Calculated properties

When the (123) surface plane of Nb10ZnAl4 (space group I4/m) is calculated with DFT-r2SCAN, the work function is 4.3 eV.

We ran DFT-r2SCAN on the (130) surface plane of BaCe2O4 (space group Cmcm) and found that its work function is 2.0 eV.